Simulation summary

| Formula | Symmetry | Method | Result |
|---|---|---|---|
| CoAsP | P2₁/c | r²SCAN | As quadrupolar coupling constant CQ (absolute value) 65.1 MHz; frequency of the uppermost As NQR line 33.4 MHz; P-site Vzz -6.88 ×10²¹ V/m²; (Vxx − Vyy)/Vzz at the P site 0.35 |
| Rb₂BaSn₂Te₄ | C2/m | r²SCAN+rVV10 | Ba quadrupolar coupling constant CQ (absolute value) 25.4 MHz; frequency of the uppermost Ba NQR line 14.1 MHz; Sn-site Vzz -8.44 ×10²¹ V/m²; (Vxx − Vyy)/Vzz at the Sn site 0.29 |